First-principles data

A surface Si atom (bonded to 4 O, and to S of the adsorbate; 1.5 Å below the adsorbate-free surface's top heavy atom) beside intact adsorbed EtSH on SiO2 (amorphous, dried, strained and exposed Si, free OH: 1.4/nm²) (at a coverage of 0.69/nm²) was studied in r²SCAN ΔSCF on r²SCAN+rVV10 geometries (remark: its lab check passed, but had no case like this; one small patch, and a learned potential made the glass; the surface is metastable, as it has a lower form; at best metastable, as a reacted form is lower), where its core-level Si 2p3/2 binding energy (from the vacuum level of the adsorbate-free surface, calibrated to one measured line) equals 109.25 eV, its core-level Si 2p3/2 binding-energy shift (relative to the substrate's own line) equals 0.44 eV, its initial-state part of the Si 2p3/2 shift (relative to the substrate's own line) equals 0.87 eV and its final-state (screening) part of the Si 2p3/2 shift (relative to the substrate's own line) equals -0.43 eV.

Within HSE06 ΔSCF on r²SCAN+rVV10 geometries, an N atom (bonded to 3 H, and to Zn of the surface; donating an H bond to O) of intact adsorbed NH3 on clean amorphous InGaZnO4 (at a coverage of 0.86/nm²) (remark: not checked against measurements; one small patch, and a learned potential made the glass) is found to have a core-level N 1s binding-energy shift (relative to N bonded to 3 H in gaseous NH3) of 1.23 eV.